formula, symmetry, experiment, method, remark, result
BaCdSn2Te4, P2/m, -, DFT (PBEsol), -, Hill shear modulus 15.81 GPa; Young's modulus (Voigt–Reuss–Hill average) 42.13 GPa; polycrystalline Poisson's ratio ν (Hill average) 0.333; longitudinal sound velocity vl (polycrystalline) 3.167 km/s; shear sound speed (polycrystalline) 1.586 km/s; θD from the mean sound velocity 165.2 K
Ba4HfGe3O12, P4/mmm, -, DFT (r2SCAN), -, Hill shear modulus 115.1 GPa; Young's modulus (Voigt–Reuss–Hill average) 281.7 GPa; polycrystalline Poisson's ratio ν (Hill average) 0.224; longitudinal sound velocity vl (polycrystalline) 6.567 km/s; shear sound speed (polycrystalline) 3.918 km/s
A15 Nb3Sb, -, -, PET-OMAD-S (machine-learned potential), -, Hill shear modulus 82.95 GPa; Young's modulus (Voigt–Reuss–Hill average) 213.3 GPa; stiffness matrix element C11 301.2 GPa; stiffness matrix element C12 98.17 GPa; stiffness matrix element C44 72.45 GPa; polycrystalline Poisson's ratio ν (Hill average) 0.286
In2Al2N3Sb, Pm, -, PET-OMat-S (machine-learned potential), -, Hill shear modulus 38.97 GPa; Young's modulus (Voigt–Reuss–Hill average) 102.2 GPa; frequency of the highest optical mode at Γ in the computed cell 686.4 cm⁻¹; polycrystalline Poisson's ratio ν (Hill average) 0.311; longitudinal sound velocity vl (polycrystalline) 5.103 km/s; shear sound speed (polycrystalline) 2.672 km/s
CaGeF6, Fm-3m, -, SevenNet-l3i5+D3(BJ) (machine-learned potential), -, Hill shear modulus 25.50 GPa; Young's modulus (Voigt–Reuss–Hill average) 67.39 GPa; stiffness matrix element C11 162.3 GPa; stiffness matrix element C12 13.13 GPa; stiffness matrix element C44 9.94 GPa; polycrystalline Poisson's ratio ν (Hill average) 0.321
TaMoZnPt, Pmmm, -, MACE-MPA-0 (machine-learned potential), -, Hill shear modulus 78.02 GPa; Young's modulus (Voigt–Reuss–Hill average) 210.5 GPa; polycrystalline Poisson's ratio ν (Hill average) 0.349; longitudinal sound velocity vl (polycrystalline) 4.829 km/s; shear sound speed (polycrystalline) 2.327 km/s; θD from the mean sound velocity 312.5 K
LaMn2AlGaC, P4mm, -, DFT (r2SCAN), doubtful, Hill shear modulus 74.97 GPa; Young's modulus (Voigt–Reuss–Hill average) 182.6 GPa; stiffness matrix element C11 197.0 GPa; stiffness matrix element C12 71.00 GPa; stiffness matrix element C13 63.67 GPa; stiffness matrix element C33 182.2 GPa
HgGa4Sb4S, R3m, -, DFT (r2SCAN), -, Hill shear modulus 30.79 GPa; Young's modulus (Voigt–Reuss–Hill average) 77.42 GPa; stiffness matrix element C11 98.64 GPa; stiffness matrix element C12 31.08 GPa; stiffness matrix element C13 27.19 GPa; stiffness matrix element C33 110.7 GPa
SrMgGa2, R3m, -, SevenNet-l3i5 (machine-learned potential), -, Hill shear modulus 12.66 GPa; Young's modulus (Voigt–Reuss–Hill average) 32.63 GPa; stiffness matrix element C11 54.13 GPa; stiffness matrix element C12 31.69 GPa; stiffness matrix element C13 15.21 GPa; stiffness matrix element C33 25.48 GPa
PdS, P42/mmc, -, DFT (r2SCAN), -, Hill shear modulus 21.49 GPa; Young's modulus (Voigt–Reuss–Hill average) 60.56 GPa; stiffness matrix element C11 159.3 GPa; stiffness matrix element C12 48.03 GPa; stiffness matrix element C13 102.6 GPa; stiffness matrix element C33 246.8 GPa
Pt2CdAl, P4/mmm, -, MACE-MPA-0 (machine-learned potential), -, Hill shear modulus 45.52 GPa; Young's modulus (Voigt–Reuss–Hill average) 123.3 GPa; stiffness matrix element C11 204.4 GPa; stiffness matrix element C12 108.2 GPa; stiffness matrix element C13 117.3 GPa; stiffness matrix element C33 180.8 GPa
CuCd2AlS4, I-4, -, PET-OMAD-S (machine-learned potential), -, Hill shear modulus 23.79 GPa; Young's modulus (Voigt–Reuss–Hill average) 64.30 GPa; stiffness matrix element C11 92.64 GPa; stiffness matrix element C12 63.83 GPa; stiffness matrix element C13 62.29 GPa; stiffness matrix element C33 87.35 GPa
ScPdAu4, C2/m, -, PET-OMAD-S (machine-learned potential), -, Hill shear modulus 44.10 GPa; Young's modulus (Voigt–Reuss–Hill average) 121.0 GPa; polycrystalline Poisson's ratio ν (Hill average) 0.371; longitudinal sound velocity vl (polycrystalline) 3.724 km/s; shear sound speed (polycrystalline) 1.685 km/s; θD from the mean sound velocity 221.1 K
LaPtAlSi2, I4mm, -, PET-OMat-S (machine-learned potential), -, Hill shear modulus 47.73 GPa; Young's modulus (Voigt–Reuss–Hill average) 124.6 GPa; stiffness matrix element C11 163.8 GPa; stiffness matrix element C12 59.52 GPa; stiffness matrix element C13 88.22 GPa; stiffness matrix element C33 167.4 GPa
Fe3Ni3Ga2, Fmmm, -, PET-OMat-S (machine-learned potential), doubtful: it relaxed to a cell whose proportions differ from the given one's by over 8%, Hill shear modulus 53.90 GPa; Young's modulus (Voigt–Reuss–Hill average) 143.4 GPa; frequency of the highest optical mode at Γ in the computed cell 286.9 cm⁻¹; mixing energy relative to Fe3Ga and Ni3Ga in the Pm-3m structure 38.09 meV atom⁻¹; polycrystalline Poisson's ratio ν (Hill average) 0.330; longitudinal sound velocity vl (polycrystalline) 5.021 km/s
FeGeF6, R-3, -, PET-OMat-S (machine-learned potential), -, Hill shear modulus 23.37 GPa; Young's modulus (Voigt–Reuss–Hill average) 52.43 GPa; stiffness matrix element C11 48.12 GPa; stiffness matrix element C12 -8.26 GPa; stiffness matrix element C13 22.09 GPa; stiffness matrix element C33 69.35 GPa
CrSi, P213, Young's modulus 269.78 GPa, PET-OMAD-S (machine-learned potential), -, Hill shear modulus 105.7 GPa; Young's modulus (Voigt–Reuss–Hill average) 270.9 GPa; stiffness matrix element C11 327.4 GPa; stiffness matrix element C12 145.9 GPa; stiffness matrix element C44 117.1 GPa; polycrystalline Poisson's ratio ν (Hill average) 0.281
Hf2WSn3, R-3m, -, PET-OMAD-S (machine-learned potential), -, Hill shear modulus 43.83 GPa; Young's modulus (Voigt–Reuss–Hill average) 118.1 GPa; stiffness matrix element C11 168.6 GPa; stiffness matrix element C12 121.8 GPa; stiffness matrix element C13 81.35 GPa; stiffness matrix element C33 262.9 GPa
ordered In0.75Al0.25Sb0.25As0.75, Amm2, -, DFT-LDA, -, Hill shear modulus 27.75 GPa; Young's modulus (Voigt–Reuss–Hill average) 71.94 GPa; polycrystalline Poisson's ratio ν (Hill average) 0.296; estimated Vickers hardness (empirical correlation) 4.191 GPa; longitudinal sound velocity vl (polycrystalline) 4.207 km/s; shear sound speed (polycrystalline) 2.264 km/s
ordered Ga0.5Al0.5P0.25Sb0.75, Amm2, -, DFT (PBEsol), -, Hill shear modulus 32.11 GPa; Young's modulus (Voigt–Reuss–Hill average) 81.22 GPa; polycrystalline Poisson's ratio ν (Hill average) 0.265; estimated Vickers hardness (empirical correlation) 4.848 GPa; longitudinal sound velocity vl (polycrystalline) 4.667 km/s; shear sound speed (polycrystalline) 2.639 km/s
NaLi2VS2Se2, Cmm2, -, DFT (PBEsol), -, Hill shear modulus 3.81 GPa; Young's modulus (Voigt–Reuss–Hill average) 10.20 GPa; frequency of the highest optical mode at Γ in the computed cell 510.2 cm⁻¹; mixing energy relative to Li3VS2Se2 and Na3VS2Se2 in the Cmm2 structure -4.354 meV atom⁻¹; polycrystalline Poisson's ratio ν (Hill average) 0.337; longitudinal sound velocity vl (polycrystalline) 2.731 km/s
LiHfRhSi, F-43m, -, DFT (PBEsol), -, Hill shear modulus 79.10 GPa; Young's modulus (Voigt–Reuss–Hill average) 204.0 GPa; stiffness matrix element C11 228.0 GPa; stiffness matrix element C12 128.1 GPa; stiffness matrix element C44 107.7 GPa
MnCo2Pb, Fm-3m, -, PET-OMat-S (machine-learned potential), -, Hill shear modulus 60.52 GPa; Young's modulus (Voigt–Reuss–Hill average) 158.4 GPa; stiffness matrix element C11 187.9 GPa; stiffness matrix element C12 112.9 GPa; stiffness matrix element C44 83.39 GPa; polycrystalline Poisson's ratio ν (Hill average) 0.308
CsRbIn2I6, Cm, -, DFT (PBEsol), -, Hill shear modulus 1.77 GPa; Young's modulus (Voigt–Reuss–Hill average) 4.54 GPa; polycrystalline Poisson's ratio ν (Hill average) 0.285; longitudinal sound velocity vl (polycrystalline) 1.229 km/s; shear sound speed (polycrystalline) 0.674 km/s
RbNaTeI6, P312, -, DFT (PBEsol), -, Hill shear modulus 2.02 GPa; Young's modulus (Voigt–Reuss–Hill average) 5.51 GPa; stiffness matrix element C11 12.74 GPa; stiffness matrix element C12 8.73 GPa; stiffness matrix element C13 5.70 GPa
V2Mn3Si, R-3m, -, SevenNet-l3i5 (machine-learned potential), -, Hill shear modulus 74.74 GPa; Young's modulus (Voigt–Reuss–Hill average) 197.1 GPa; stiffness matrix element C11 303.7 GPa; stiffness matrix element C12 146.1 GPa; stiffness matrix element C13 112.0 GPa; stiffness matrix element C33 285.0 GPa
YRu2SiP, I4mm, -, MACE-MPA-0 (machine-learned potential), -, Hill shear modulus 77.06 GPa; Young's modulus (Voigt–Reuss–Hill average) 195.2 GPa; stiffness matrix element C11 254.5 GPa; stiffness matrix element C12 98.86 GPa; stiffness matrix element C13 88.13 GPa; stiffness matrix element C33 203.6 GPa
Pb3ZnSTeSe2, Amm2, -, PET-OMAD-S (machine-learned potential), -, Hill shear modulus 13.06 GPa; Young's modulus (Voigt–Reuss–Hill average) 34.00 GPa; frequency of the highest optical mode at Γ in the computed cell 223.7 cm⁻¹; polycrystalline Poisson's ratio ν (Hill average) 0.302; longitudinal sound velocity vl (polycrystalline) 2.510 km/s; shear sound speed (polycrystalline) 1.337 km/s
SrSnWO6, P312, -, vdW-DF2, -, Hill shear modulus 39.58 GPa; Young's modulus (Voigt–Reuss–Hill average) 102.9 GPa; stiffness matrix element C11 193.3 GPa; stiffness matrix element C12 98.94 GPa; stiffness matrix element C13 47.52 GPa
RhNiAg4, Pmmm, -, SevenNet-0 (machine-learned potential), -, Hill shear modulus 14.14 GPa; Young's modulus (Voigt–Reuss–Hill average) 40.70 GPa; polycrystalline Poisson's ratio ν (Hill average) 0.439; longitudinal sound velocity vl (polycrystalline) 3.582 km/s; shear sound speed (polycrystalline) 1.178 km/s; θD from the mean sound velocity 158.1 K
Nb4N3, Cmmm, -, PET-OMAD-S (machine-learned potential), -, Hill shear modulus 114.1 GPa; Young's modulus (Voigt–Reuss–Hill average) 301.8 GPa; polycrystalline Poisson's ratio ν (Hill average) 0.322; longitudinal sound velocity vl (polycrystalline) 7.177 km/s; shear sound speed (polycrystalline) 3.677 km/s; θD from the mean sound velocity 541.3 K
Hg5S3Te2, Imm2, -, Stillinger-Weber (force field), -, Hill shear modulus 18.07 GPa; Young's modulus (Voigt–Reuss–Hill average) 48.83 GPa; polycrystalline Poisson's ratio ν (Hill average) 0.352; longitudinal sound velocity vl (polycrystalline) 3.145 km/s; shear sound speed (polycrystalline) 1.505 km/s; θD from the mean sound velocity 165.5 K